Simulation summary

## HfSnSe2Te2 (#8), lattice fixed to that of HfTiSe2Te2
MS-PBEl results
N(E) within ~0.2 eV of E_F: 0.221 states/eV per atom

## TaNi (Pm-3m)
LDA results
N(E) within ~0.2 eV of E_F: 1.257 states/eV per atom
average electron speed at the Fermi level: 3.650 10⁵ m/s